{"compound": "rhombohedral BaAl", "space_group": "R-3m, no. 166", "system": "point defect Ga_Al, 1 in 14", "method": "r²SCAN+SOC", "ΔE_sub [eV]": -0.48}
{"compound": "orthorhombic Au5In3", "space_group": "Cmcm, no. 63", "system": "point defect Zn_In (7-fold site), 1 in 12", "method": "HSE06", "ΔE_sub [eV]": 0.06}
{"compound": "cubic TaRhCo4", "space_group": "F-43m, no. 216", "system": "point defect Hf_Ta, 1 in 4", "method": "optB86b-vdW", "remark": "doubtful: it includes the strain energy of another functional's geometry", "ΔE_sub [eV]": -0.58}
{"compound": "tetragonal TaCo2Cu", "space_group": "P4/mmm, no. 123", "system": "point defect Sc_Ta, 1 in 8", "method": "PBEsol", "ΔE_sub [eV]": -0.22}
{"compound": "monoclinic Zn2Sn2P3Sb", "space_group": "C2, no. 5", "system": "point defect Si_Sb, 1 in 4", "method": "LDA", "remark": "doubtful: it includes the strain energy of another functional's geometry", "ΔE_sub [eV]": 0.82}
{"compound": "Sc2BiSe", "space_group": "R-3m", "system": "In substituting for Sc, 1 in 14", "method": "HSE06", "ΔE_sub [eV]": 2.26}
{"compound": "monoclinic Ge9Si7", "space_group": "Cm, no. 8", "system": "point defect In_Ge (site 8 of 9), 1 in 18", "method": "r2SCAN", "ΔE_sub [eV]": 0.86}
{"compound": "tetragonal Ca2MnPd3As4", "space_group": "P-4m2, no. 115", "system": "point defect Cd_Ca, 1 in 8", "method": "PET-OMat-S (machine-learned potential)", "ΔE_sub [eV]": 2.68}
{"compound": "trigonal NbMoSi2C4", "space_group": "P3m1, no. 156", "system": "point defect Al_Mo, 1 in 4", "method": "MS-PBEl", "remark": "doubtful: it includes the strain energy of another functional's geometry", "ΔE_sub [eV]": -1.49}
{"compound": "tetragonal USbS", "space_group": "P4/nmm, no. 129", "system": "point defect Ti_U, 1 in 8", "method": "PBEsol", "ΔE_sub [eV]": 1.15}
{"compound": "monoclinic InAl2P2Sb", "space_group": "Cm, no. 8", "system": "point defect Se_P (next to 3 Al and 1 In), 1 in 12", "method": "LDA", "remark": "doubtful: it includes the strain energy of another functional's geometry", "ΔE_sub [eV]": 0.39}
{"compound": "tetragonal V4MoAl", "space_group": "P4/mmm, no. 123", "system": "point defect Zn_Al, 1 in 4", "method": "PET-OMAD-S (machine-learned potential)", "ΔE_sub [eV]": 0.46}
{"compound": "tetragonal Ti5Se4", "space_group": "I4/m, no. 87", "system": "point defect Sn_Ti (7-fold site), 1 in 15", "method": "optB88-vdW", "remark": "doubtful: it includes the strain energy of another functional's geometry", "ΔE_sub [eV]": 3.03}
{"compound": "Sr2Hf3S8", "space_group": "C2/m", "system": "O substituting for S (site 2 of 3), 1 in 16", "method": "HSE06", "ΔE_sub [eV]": -2.19}
{"compound": "Cu3PS2Se2", "space_group": "Pmn21", "system": "Te substituting for Se (site 1 of 2), 1 in 8", "method": "r2SCAN", "ΔE_sub [eV]": 0.67}
{"compound": "hexagonal Ba3ZrRu2O9", "space_group": "P63/mmc, no. 194", "system": "point defect Cr_Ru, 1 in 4", "method": "r²SCAN+rVV10", "ΔE_sub [eV]": -3.91}
{"compound": "rhombohedral beta-CuCNS", "system": "point defect Ni_Cu, 1 in 8", "method": "PET-OMat-S (machine-learned potential)", "ΔE_sub [eV]": 0.56}
{"compound": "orthorhombic VAl4O7", "space_group": "Cmcm, no. 63", "system": "point defect Ti_V, 1 in 4", "method": "HSE06", "ΔE_sub [eV]": 0.04}
{"compound": "tetragonal CuHg2GaTe4", "space_group": "I-42m, no. 121", "system": "point defect P_Te, 1 in 16", "method": "r2SCAN", "ΔE_sub [eV]": 0.66}
{"compound": "PdNb2Se6", "space_group": "C2/m", "system": "As substituting for Se (site 2 of 3), 1 in 30", "method": "r²SCAN+D3(BJ)", "ΔE_sub [eV]": 1.39}
{"compound": "monoclinic Li2Cu2TeO6", "space_group": "C2/m, no. 12", "system": "point defect Cd_Li, 1 in 8", "method": "BEEF-vdW", "remark": "doubtful: it includes the strain energy of another functional's geometry", "ΔE_sub [eV]": 2.26}
{"compound": "Y4CSn2", "space_group": "I4/mmm", "system": "Sb substituting for Sn, 1 in 10", "method": "r2SCAN", "ΔE_sub [eV]": -0.60}
{"compound": "ZrSnS4", "space_group": "Pmn21", "system": "In substituting for Sn, 1 in 4", "method": "SevenNet-0 (machine-learned potential)", "remark": "doubtful: it includes the strain energy of another functional's geometry", "ΔE_sub [eV]": 0.23}
{"compound": "LaIrAl3", "space_group": "I4mm", "system": "Zr substituting for La, 1 in 5", "method": "HSE06", "remark": "doubtful: it includes the strain energy of another functional's geometry", "ΔE_sub [eV]": 0.92}
{"compound": "rhombohedral Bi6MoO12", "space_group": "R-3, no. 148", "system": "point defect S_O (next to 2 Bi), 1 in 24", "method": "PBEsol", "ΔE_sub [eV]": 2.85}
{"compound": "orthorhombic MgCoCrS4", "space_group": "Imma, no. 74", "system": "point defect Nb_Cr, 1 in 4", "method": "r2SCAN", "ΔE_sub [eV]": 0.63}
{"compound": "Y3Zn9Al2", "space_group": "C2/m", "system": "Cd substituting for Al, 1 in 4", "method": "HSE06", "remark": "doubtful: it includes the strain energy of another functional's geometry", "ΔE_sub [eV]": 0.35}
{"compound": "orthorhombic MgInGaO4", "space_group": "Imma, no. 74", "system": "point defect Ge_In, 1 in 4", "method": "SevenNet-l3i5 (machine-learned potential)", "ΔE_sub [eV]": 0.59}
{"compound": "monoclinic In2Ga2P3As", "space_group": "Pm, no. 6", "system": "point defect Pb_In (site 1 of 4), 1 in 8", "method": "PBEsol", "ΔE_sub [eV]": 1.46}
{"compound": "trigonal Pd2Si", "space_group": "P31m, no. 157", "system": "point defect Ca_Pd (4-fold site), 1 in 18", "method": "MACE-MPA-0 (machine-learned potential)", "ΔE_sub [eV]": 1.46}
{"compound": "tetragonal Rh5Ge7", "space_group": "I4mm, no. 107", "system": "point defect Si_Ge (site 1 of 3), 1 in 21", "method": "PET-OMat-S (machine-learned potential)", "ΔE_sub [eV]": -0.22}
{"compound": "monoclinic ScCu5Ga7", "space_group": "Cm, no. 8", "system": "point defect Al_Ga (next to 4 Cu, 9 Ga and 1 Sc), 1 in 14", "method": "PBEsol", "ΔE_sub [eV]": -0.05}